Calculated properties

- GaN, complex of a calcium-on-gallium substitution and a missing gallium atom, μ_tot(q = +1) = 1 μB, μ_tot(q = 0) = 0 μB: HISS (remark: the same atoms are lower as another defect; this method missed its lab check) transition level above valence band (+1/0) 1.38 eV, transition level below conduction band (+1/0) 2.68 eV